Computed values

With HSE06, we obtain for Co substituting for Zn in ZnWO4 in P2/c (1 in 8) a substitution energy E_sub of -0.20 eV.
With PBEsol, we obtain for the point defect Mg_{Ca} in CaRuZn in C2/m (site fraction 1/12) a substitution energy E_sub of 0.16 eV.